Calculated properties

TiN(111)/m-HfO2(001)/TiN(111) stack, Hf atom (bonded to 4 O at 2.02 to 2.22 Å and 1 Ti at 3.09 Å; 1.8 Å from the defect's centre; 2.5 Å into the monoclinic HfO2(001) from the electrode's outer plane) at an O vacancy (0.9 Å outside the electrode's outer plane) in a stack | PBEsol ΔSCF on r²SCAN geometries (remark: atoms' shifts narrowly missed their lab check; one small model of the interface; the oxide's binding energies are probably too high) | difference of the Hf 4f binding energy from that of gaseous HfF4 (the solid's counted from the Fermi level, and the gas's from the vacuum level) -9.22 eV
o-phase Hf0.5Zr0.5O2 with W(001) top and bottom electrodes and 6.0 added O per nm², Hf atom (bonded to 6 O at 2.01 to 2.23 Å; 2.1 Å from the defect's centre; 3.1 Å into the orthorhombic Hf0.5Zr0.5O2 from the electrode's outer plane that the polarization points away from) at an O vacancy (1.4 Å outside the electrode's outer plane that the polarization points away from) in a stack | r²SCAN ΔSCF (remark: atoms' shifts narrowly missed their lab check; one small model of the interface; the stack has a lower, rebuilt form; atoms move off their sites; the defect has rebonded away from its first site; the oxide's binding energies are probably too high) | difference of the Hf 4f binding energy from that of gaseous HfF4 (the solid's counted from the Fermi level, and the gas's from the vacuum level) -8.81 eV
W(110)–monoclinic HfO2(010)–W(110) junction with O added at an areal density of 5.6 nm⁻², Hf atom (bonded to 6 O at 2.03 to 2.17 Å; 2.0 Å from the defect's centre; 2.8 Å into the monoclinic HfO2(010) from the electrode's outer plane) at an O vacancy (1.8 Å into the monoclinic HfO2(010) from the electrode's outer plane) in a stack | PBEsol ΔSCF on r²SCAN geometries (remark: atoms' shifts narrowly missed their lab check; one small model of the interface; a final state screened by an electron from the metal, up to 1 eV under the poorly screened one; the oxide's binding energies are probably too high) | difference of the Hf 4f binding energy from that of gaseous HfF4 (the solid's counted from the Fermi level, and the gas's from the vacuum level) -9.16 eV
monoclinic HfO2(001) sandwiched between Ti3AlC(001) electrodes, Hf atom (bonded to 5 O at 1.95 to 2.43 Å; 4.1 Å from the defect's centre; 2.7 Å into the monoclinic HfO2(001) from the electrode's outer plane) at a Ti vacancy (in the electrode's outer plane) in a stack | PBEsol ΔSCF on r²SCAN geometries (remark: atoms' shifts narrowly missed their lab check; one small model of the interface; atoms move off their sites; the stack's own moments are left out; a final state screened by an electron from the metal, up to 1 eV under the poorly screened one; the oxide's binding energies are probably too high) | difference of the Hf 4f binding energy from that of gaseous HfF4 (the solid's counted from the Fermi level, and the gas's from the vacuum level) -8.97 eV